Simulation summary

1. low-density non-crystalline InGaZnO4 (mass density 4.75 g/cm³), O atom (bonded to 1 In, 1 Ga and 2 Zn at 1.84 to 2.21 Å), quenched, defect-free, sample ID 7: LAK on r2SCAN geometries (remark: such values missed their lab check; a learned potential made the glass) C_Q (e²qQ/h) of ¹⁷O -2.91 MHz